[r2SCAN on HSE06 geometries] silicon-I, interstitial Nb atom, charge +1, spin 1, about C3v symmetry, nucleus: Nb with 10 Si at 2.44 to 2.81 Å, part of the defect and with the most spin (remark: sensitive to the k-mesh): net spin on the atom (in its Voronoi cell) = 0.735 electrons
[DD-PBE0 on HSE06 geometries] alpha-quartz silica (space group P3₂21, No. 154), Y incorporated on the Si sublattice, charge +1, spin 1, about C1 symmetry, nucleus: Si with 4 O at 1.59 to 1.67 Å, 3.94 Å from the atom with the most spin (remark: a lower, rearranged state exists): net spin on the atom (in its Voronoi cell) = -0.008 electrons
[r2SCAN on HSE06 geometries] m-hafnium oxide, complex formed by F incorporated on the O sublattice and N incorporated on the O sublattice, charge -1, spin 1/2, on the O site with 4 Hf at a mean 2.20 Å and the O site with 3 Hf at a mean 2.08 Å, about C1 symmetry, nucleus: Hf with 7 O at 2.05 to 2.23 Å, 3.38 Å from the atom with the most spin: net spin on the atom (in its Voronoi cell) = 0.032 electrons
[r2SCAN on HSE06 geometries] 4H-silicon carbide, Si interstitial, 4H polytype, charge -1, spin 1/2, about C1 symmetry, nucleus: Si with 2 C at 1.79 to 1.85 Å and 3 Si at 2.04 to 2.48 Å, part of the defect and with the most spin (remark: this charge is never the stable one): net spin on the atom (in its Voronoi cell) = 0.388 electrons
[r2SCAN on HSE06 geometries] β-silicon nitride, As incorporated on the N sublattice, charge +1, spin 1/2, on the N site with 3 Si at a mean 1.73 Å, about C3h symmetry, nucleus: Si with 4 N at 1.72 to 1.74 Å, 3.98 Å from the atom with the most spin, mean of 6 alike (remark: this charge is never the stable one): net spin on the atom (in its Voronoi cell) = 0.000 electrons
[DD-PBE0 on HSE06 geometries] zinc-blende gallium arsenide, F incorporated on the As sublattice, charge +1, spin 1/2, about Cs symmetry, nucleus: As with 4 Ga at 2.45 Å, 6.19 Å from the atom with the most spin, mean of 2 alike (remark: this charge is never the stable one): net spin on the atom (in its Voronoi cell) = 0.017 electrons
[hybrid DFT (HSE06)] carbon (space group Fd3̄m, No. 227), F at a substitutional site, charge -2, spin 1/2, about Cs symmetry, nucleus: F with 1 C at 1.31 Å, part of the defect, 1.97 Å from the atom with the most spin: net spin on the atom (in its Voronoi cell) = 0.067 electrons, net s spin on the atom (in its PAW sphere) = 0.001 electrons, net p spin on the atom (in its PAW sphere) = 0.051 electrons